Task: estimate the DFT (r2SCAN) result for Zr2TiNiPd3As4 (Pm).
Answer: principal EFG component V<sub>zz</sub> at the Ti site -3.02 ×10²¹ V/m², asymmetry parameter of the electric field gradient at Ti 0.94, size of the Ti NMR quadrupolar coupling C<sub>Q</sub> 18.0 MHz, highest nuclear quadrupole resonance frequency of titanium 3.49 MHz, principal EFG component V<sub>zz</sub> at the Ni site 0.56 ×10²¹ V/m² and asymmetry parameter of the electric field gradient at Ni 0.91